Simulation summary

According to r²SCAN, a neutral vacant nickel site (Va_Ni) (site 2 of 3) in Al₆Ni₅Pt [Cmmm, orthorhombic] (pure-element reservoirs, 36-atom supercell) has an E_f of 1.11 eV.